Simulation summary

Calculations on trigonal osmium dioxide in P-31m with PBEsol yield a calculated bandgap of 0.0 eV.
Calculations on orthorhombic KPSe2S in Immm with DD-r²SCANH with spin-orbit coupling yield a calculated bandgap of 2.5 eV.
With DD-r²SCANH with spin-orbit coupling, we obtain for cubic zirconium dioxide a calculated bandgap of 5.6 eV. Measurements on it find a band gap of 5.8 eV (cubic fluorite, indirect).
With HSE06, we obtain for orthorhombic K2PdI2Br4 in Imm2 a calculated bandgap of 0.6 eV.
Calculations on KAg2NbSe4 in I-42m with HSE06 yield a calculated bandgap of 0.6 eV.
Calculations on Nb2WAu2 in I4/mmm with r2SCAN yield a calculated bandgap of 0.0 eV.
With PBE, we obtain for Hf2BTe MAX phase a calculated bandgap of 0.0 eV.
Calculations on MnHfO3 in R-3c with r²SCAN+U yield a calculated bandgap of 3.6 eV.
Calculations on KLiSiF6 in P63mc with r²SCAN0 yield a calculated bandgap of 11.6 eV.
Calculations on monoclinic Rb2CuRhBr6 in C2/m with r²SCAN+rVV10 yield a calculated bandgap of 0.3 eV.
With PBE, we obtain for rhombohedral GdZrN2 in R-3m a calculated bandgap of 0.0 eV.
Calculations on monoclinic AlF3·3H2O in Pc with r²SCAN+rVV10 yield a calculated bandgap of 7.2 eV.